## AsPSc<sub>2</sub> (#194), neutral phosphorus vacancy defect, 32-atom cell, from the pure elements
PET-OMAD-S (machine-learned potential) results
formation energy: 3.60 eV

## CrRh (#65), (100) surface plane, 11.4 Å film
r2SCAN meta-GGA results
WF: 4.82 eV

## AlNi<sub>5</sub>, (010) slab, about 11 Å thick ({110} on the underlying cubic axes), with Pt for the outermost Ni
GGA-PBEsol results
calculated band gap: 0.00 eV

## UAsS (I4/mmm), neutral S vacancy, 30-atom cell
SOGGA results
electronic density of states near the Fermi level (within about 0.4 eV): 1.782 states/eV per atom
spin polarization around the Fermi energy: 66.44 %
largest local magnetic moment (spin contribution): 2.081 Bohr magnetons